Computed values

At the transition-state theory on optB88-vdW//r2SCAN+rVV10 (no better than guessing on published processes) level, the initial uptake of bis(cyclopentadienyl)cobalt after the inhibitor (dimethylamino)trimethylsilane (100 Pa; a full layer wherever it stays) on bare Cu(111) versus amorphous SiO2 with 4.1 OH per nm² (precursor at 10 Pa) (remark: r2SCAN+rVV10 missed its lab check on sticking probabilities; first steps on ideal surfaces, not a film's selectivity; one patch of a glass that a learned potential made; the slab has a lower form; this approach missed its lab check on selectivity; uptake on Cu(111) may be too high; uptake on SiO2 is rough) shows a log10 of the uptake rate on Cu(111) over that on SiO2 (150 °C) of 26.3 and a log10 of the uptake rate on Cu(111) over that on SiO2 (250 °C) of 21.1.